formula & space group & system & method & remark & result \\
\hline
WN & Pm-3m & dissolved Mn, rich limits set by the pure elements or spontaneous vacancies, ignoring other compounds & r²SCAN & not checked against measurements; this route is in doubt & equilibrium activation energy of diffusion as an interstitial, from its most stable site (W-rich) 5.77 eV; equilibrium activation energy of diffusion as an interstitial, from its most stable site (N-rich) 5.77 eV \\
isolated neutral Cr–Se atom pair & - & lowest-energy spin-unrestricted solution found & scalar-relativistic Hartree-Fock & unlike r2SCAN's & net number of unpaired spins (1.3 Å apart) 6; net number of unpaired spins (1.4 Å apart) 6 \\
C15 Pt2Y & - & structure optimized with r2SCAN & r2SCAN + Boltzmann transport with a constant relaxation time & this method missed its lab check on Hall coefficients for a constant mean free path & ordinary weak-field Hall coefficient at 295 K (negative if electron-like) 7.96 ×10⁻¹⁰ m³/C \\
Si(100)-(2×1), with one H on each dimer atom & - & reaction Mo(C6H6)2 → Mo(C6H6)* + C6H6, 1.18 nm² cell & rev-vdW-DF2//r2SCAN+rVV10 & not checked against measurements; a structure isn't fully relaxed; other bonds change too & reaction energy (from the separated reactants to the adsorbed products) 0.03 eV; reaction energy (from the separated reactants to the separated products) 0.39 eV \\
amorphous InGaZnO4 & - & O atom (bonded to 2 In and 1 Ga; to 3 In and 1 Ga without the defect; 3.25 Å from the defect) at interstitial H (charge +1; as a hydroxyl; nearest metals In at 2.6 Å, In at 2.7 Å, Ga at 3.0 Å, Ga at 3.0 Å and Zn at 3.4 Å) & r²SCAN & such values missed their lab check; a learned potential made the glass & quadrupole coupling C_Q of ¹⁷O 4.75 MHz; field-gradient asymmetry η 0.26 \\
reaction Mo((CH3)3CN)2(NH2)* → Mo((CH3)3CN)2(NH)* + H* on Mo/N-terminated β-Mo2N(001) & - & - & RPBE//rev-vdW-DF2 & this method puts whole depositions too far uphill; the program warned about an electronic state & reaction energy (each species adsorbed separately) -0.03 eV \\
oxygen vacancy in amorphous In–Zn–O (In:Zn = 1:1) & - & mean across sites & DD-PBE0 & a learned potential made the glass; may be too deep; leaves out levels buried in the valence band, so may be too shallow; some of its traps are shallow in r2SCAN, and may ionise in a larger cell & filled Kohn-Sham defect level relative to the conduction band minimum (charge 0) -1.55 eV \\
gaseous PH2Cl & - & name: chlorophosphine & CCSD(T)//ωB97X-D3(BJ) & not checked against measurements & adiabatic ionization energy 9.68 eV; adiabatic electron affinity 0.63 eV; anion vertical detachment energy 2.37 eV \\
*RuO(C6H6) → *Ru(C6H6) + *O over Ru(10-15) & - & - & harmonic transition-state theory on RPBE//rev-vdW-DF2 & a bond is so stretched that an adsorbate may be little more than its pieces; the barrier may be too low, as DFT didn't follow the whole path & log10 of the forward rate constant in s⁻¹ (200 °C) 10.4; log10 of the forward rate constant in s⁻¹ (300 °C) 10.9; log10 of the forward rate constant in s⁻¹ (400 °C) 11.3 \\
beta-Si3N4 & P63/m & Cr on Si's site, charge -1, spin 3/2, about Cs symmetry, nucleus: N with 2 Si at 1.70 Å and 1 Cr at 1.89 Å, 1.89 Å from the atom with the most spin & r2SCAN on HSE06 geometries & - & quadrupole coupling eQVzz/h of ¹⁴N -1.53 MHz; net spin on the atom (in its Voronoi cell) 0.031 electrons \\
process CoCl(CO)3(g) + e⁻ → Co(CO)3(g) + Cl⁺(g) + 2e⁻ & - & - & ωB97M-V//ωB97X-D3(BJ) & not checked against measurements; a ground state's spin is unsure & thermochemical threshold energy at 0 K 16.62 eV \\
Si2=N• dangling bond near the Si3N4/polar GaN interfaces & - & 5.5 Å into the amorphous Si3N4 from interface 1, the Ga face, (0001), of GaN against Si3N4, total charge 0, reaction: N• + H2 → N-H + H & RPBE & one path at one site in one model; the released atom ends up bonded, not free; not checked against measurements & energy of the transition state relative to the neutral dangling bond alone and H2 in the gas 1.48 eV; energy of the final state relative to the neutral dangling bond alone and H2 in the gas 0.45 eV; reaction energy from separated reactants to separated products 0.25 eV \\
clean (0001) face of Al2O3 in the alpha phase & - & C atom (in C6H16NSi; bonded to H, 2 C and N; one of 2 alike) of reacted SiH3(NiPr2) (split into C6H16NSi (on Al and O) and H (on Al)), areal coverage of 0.73 per square nanometer & PBEsol ΔSCF on r2SCAN+rVV10 geometries & its lab check passed, but had no case like this; other products may be lower & core-level C 1s binding energy (from the vacuum level of the adsorbate-free surface, calibrated to one measured line) 291.36 eV \\
beta-Ga2O3 & - & barium-for-gallium substitution, 4i Wyckoff site, 4 O neighbours, mean distance 1.85 Å & r²SCAN & the spin is unsure & unpaired electrons (charge +2) 1; unpaired electrons (charge 0) 1; unpaired electrons (charge -1) 0.0; local moment on the Ba atom (charge +2, in its PAW sphere) 0.00 μB \\
gaseous Zn(MeCp)⁺ & - & cation of: (methylcyclopentadienyl)zinc & ωB97M-V//ωB97X-D3(BJ) & - & ground-state spin multiplicity 1 \\
InCu2Y2 & P4/mbm & structure optimized with r2SCAN & PBEsol + Boltzmann transport with a constant mean free path & not checked against measurements & transverse orbital magnetoresistance Δρ/ρ (averaged over three axes, with field times mean free path at 100 T nm) 3.2 %; transverse orbital magnetoresistance Δρ/ρ (averaged over three axes, with field times mean free path at 1000 T nm) 47 %; longitudinal orbital magnetoresistance Δρ/ρ (averaged over three axes, with field times mean free path at 100 T nm) 1.2 %; longitudinal orbital magnetoresistance Δρ/ρ (averaged over three axes, with field times mean free path at 1000 T nm) 17 % \\
amorphous HfO2 surface bearing 6.7 OH groups per nm² & - & reaction OH* + toluidine → C7H8N* + H2O (toluidine = p-toluidine), supercell area of 1.19 nm² & ωB97M-V//r2SCAN+rVV10 & not checked against measurements; one patch of a glass that a learned potential made & reaction energy (from the separated reactants to the adsorbed products) -0.45 eV; reaction energy (from the separated reactants to the separated products) 0.43 eV; reaction energy (from the separated reactants to the separated products, with the surface annealed) 0.17 eV; desorption energy of the gaseous product 0.89 eV \\
gaseous Mn(allyl)2⁺ & - & quintet, rearranged, cation of: bis(allyl)manganese & ωB97X-D3(BJ) & - & Hirshfeld charge on the Mn atom 0.55 e; Hirshfeld spin population on the Mn atom 4.06 \\
polar orthorhombic (Pca21) Hf0.5Zr0.5O2 with Al on 6.25% of the cation sites, Sc on 6.25% of the cation sites and compensating vacancies on 3.12% of the O sites & - & stress-free, one quasi-random Hf14Zr14Al2Sc2O62 cell, lowest unconstrained path found for polarization reversal in 32 formula units & r²SCAN & not checked against measurements; a more distorted form of the stress-free polar phase is lower; its saddle is one of uniform reversal & switching barrier 44.2 meV per formula unit \\
the reaction Al(CH3)2Cl2* → Al(CH3)2Cl* + Cl* on Al-terminated RuAl(100) & - & - & rev-vdW-DF2 & this method puts whole depositions too far uphill & reaction energy (each species adsorbed separately) -0.12 eV \\
SiC (4H polytype, (0001) surface, each top Si singly H-terminated) & - & etch step (*C)3SiF + HF(g) + H2O(g) → (*C)2SiF2 + *CH + H2O(g) (HF breaking the Si-C back bond, with H2O as the proton's relay), in-plane cell area of 0.98 nm² & rev-vdW-DF2//r2SCAN+rVV10 & not checked against measurements; on the hexagonally stacked one of this polytype's two terraces & co-adsorption energy of both molecules before reaction (negative if bound) -0.72 eV; reaction energy (from the separated reactants to the separated products) 0.89 eV; reaction energy (from the separated reactants to the adsorbed products, before desorption) 0.72 eV; desorption energy of the gaseous product 0.16 eV \\
clean Ta(110) & - & ordered monolayer of the phosphonic acid C12H27O3P (R-PO(OH)2 → RPO3* + H2, R = dodecyl), packing density 5.21 molecules/nm², 2 per supercell & BEEF-vdW on rev-vdW-DF2 geometries & this kind of calculation missed its lab check; such changes were mostly too negative & change in work function on coating -2.85 eV \\
α-cristobalite SiO2(101) surface with 4.9 single silanol groups per nm² & - & O atom (bonded to O and Si of the surface) of adsorbed atomic O, areal coverage of 0.61 per square nanometer & r2SCAN ΔSCF on r2SCAN+rVV10 geometries & not checked against measurements; at best metastable, as a reacted form is lower; a bond of the surface opens & initial-state part of the O 1s shift (relative to O bonded to 2 H in gaseous H2O) 1.82 eV \\
amorphous Ga-Zn oxide (Ga:Zn = 1:1) & - & O atom (bonded to 2 Ga and 1 Zn; 3.44 Å from the defect) at an O vacancy (charge +2; the missing O was bonded to 1 Ga and 2 Zn; nearest metals Ga at 1.8 Å, Zn at 2.1 Å, Zn at 2.2 Å, Ga at 3.2 Å and Zn at 3.5 Å) & HSE06 on r2SCAN geometries & such values missed their lab check; a learned potential made the glass & quadrupole coupling C_Q of ¹⁷O 5.10 MHz \\
gas-phase dissociation BH2(OiPr) → BH(OiPr) + H & - & - & B2GP-PLYP-D3(BJ)//ωB97X-D3(BJ) & not checked against measurements & bond dissociation energy at 0 K 4.35 eV \\
fully oxygen-covered TiN(111), with the O adatoms extending the N sublattice and a third of them carrying H & - & surface O atom (bonded to 3 Ti, and to Ga of the adsorbate; level with the adsorbate-free surface's top heavy atom) beside intact adsorbed GaEt3, areal coverage of 1.08 per square nanometer & RPBE ΔSCF on r2SCAN+rVV10 geometries & its lab check passed, but had no case like this; an idealized termination & core-level O 1s binding energy (from the Fermi level, calibrated to one measured line) 530.44 eV \\
gaseous HfCl4(PMe3) & - & name: tetrachloro(trimethylphosphine)hafnium & B2GP-PLYP-D3(BJ)//ωB97X-D3(BJ) & not checked against measurements & vertical ionization energy 9.41 eV; adiabatic ionization energy 8.48 eV; vertical electron affinity 0.28 eV; adiabatic electron affinity 0.74 eV; anion vertical detachment energy 1.42 eV \\
La,Ce-codoped polar orthorhombic (Pca2_1) HfO2 with La on 6.25% and Ce on 3.12% of the cation sites and compensating vacancies on 1.56% of the O sites & - & relaxed lattice parameters and positions (zero stress), one Hf29La2CeO63 SQS, no configurational averaging & LDA & not checked against measurements & theoretical band gap (counting any defect levels) 2.13 eV \\
interstitial-type H defect near the boundary of non-crystalline HfO2 on non-crystalline InGaZn4O7 & - & z = 0.5 Å into a-InGaZn4O7 (z = 0 at interface 2), nearest bonded atoms 1 O at q = +1 and 2 Zn at q = -1 & TASK & one site in one model; shallow levels aren't counted & stable charge across the gap of amorphous InGaZn4O7 1 e \\
amorphous In-Ga-Zn oxide (In:Ga:Zn = 4:2:3) & - & O atom (bonded to 2 In and 2 Zn; 3.73 Å from the defect) at interstitial H (charge +1; as a hydroxyl; nearest metals Zn at 2.3 Å, In at 2.6 Å, In at 2.6 Å, Zn at 2.6 Å and In at 3.0 Å) & r²SCAN & such values missed their lab check; a learned potential made the glass; the structure isn't a minimum in HSE06; includes a lasting rearrangement of the glass & quadrupole coupling C_Q of ¹⁷O 2.72 MHz; field-gradient asymmetry η 0.40 \\
V_N near the interface of SiO2 and Si3N4, with SiO2 on top & - & in a-Si3N4 5.8 Å from interface 1, at a site bound to 3 Si, Fermi energy at the a-Si3N4 valence-band edge, against the isolated N2 molecule & HSE & one site in one model; includes a wider rearrangement of the stack; the carrier is trapped on other atoms nearby; not converged with the cell's size; not checked against measurements & formation energy (charge +2) 1.92 eV \\
Si22C22O33H66 supercell representing low-k OSG (SiCOH) with one terminal methyl per Si & - & reaction Si-O + H2O → Si-OH + H-O of one molecule with one Si-O bond, site selected as typical, Si–O distance 1.62 Å, first shell of 3 O and 1 C for the attacked Si and 2 Si for the leaving O, Si–O–Si = 168° & transition-state theory on r2SCAN+rVV10 & not checked against measurements; the glass is a bond-switching model; may be several orders of magnitude too high; no tunnelling or back reaction & log10 of the rate constant in s⁻¹ (once the molecule is beside the bond, 25 °C) -11.2; log10 of the rate per bond in s⁻¹ (in equilibrium with the gas at 1 bar, 25 °C) -15.1 \\